compound; system; theory; remark; layer-9-to-layer-3 segregation energy, inter-row position, negative values favour segregation [eV]
clean Si(001)-(2×1) whose top two atomic layers are Ge; neutral N atom on Si's site, cell cross-section 2.36 nm² parallel to the surface; rev-vdW-DF2//r²SCAN+rVV10; "r2SCAN+rVV10 missed its lab check; includes a rearrangement of the surface; the dopant has lost some of that site's bonds"; -0.12